[WC] Cd2AlCr3S8 in R-3m (remark: doubtful: it includes the strain energy of another functional's geometry): ΔHf = -0.8 eV/atom
[PBEsol] PbSnSTe in R3m: bulk modulus B = 53 GPa
[PBE] Cs2HgGeCl6 in Amm2, neutral Cl vacancy (next to 1 Ge and 1 Hg), 30-atom cell: density of states N(E) averaged over approximately EF ± 0.4 eV = 0.053 states/eV per atom
[AM05] (11-20) RhCo surface in R-3m, t_film = 6.6 Å: magnetic moment per atom = 1.3 μB/atom
[revPBE] CdHgSe2 in P3m1, (11-20) surface, 8.7 Å film: electron affinity χ = 4.1 eV
[HSE06@PBE] (010) monoclinic Ga2S3 surface in Cc, t_film = 13.1 Å: electron affinity χ = 4.1 eV
[HSE06@PBE] As2SSe2 in Cm, two-dimensional crystal, 2 monolayers (remark: doubtful): VBM depth below vacuum = 5.4 eV
[r2SCAN] Nb5V2 in C2/m, (100) surface, 4.6 Å film: density of states N(E) averaged over approximately EF ± 0.2 eV = 0.979 states/eV per atom
[r2SCAN+rVV10] (11-20) NaYAsBr surface in R3m, t_film = 12.4 Å: calculated lowest direct bandgap = 1.853 eV
[PBEsol] ordered Ti0.5Zr0.5, film with its surfaces parallel to the (100) planes, film thickness ca. 8 Å, Miller–Bravais indices {11-20} in the hexagonal parent, V substitution at the outermost Ti positions: WF = 3.5 eV
[SevenNet-0 (machine-learned potential)] BaCu2As2 in I4/mmm: ΔHf = -0.5 eV/atom
[PBE+D3] Cd2SnO4 in Pbam, (010) surface, 10.0 Å film (remark: doubtful: it includes the strain energy of another functional's geometry): specific surface energy = 1.2 J m⁻²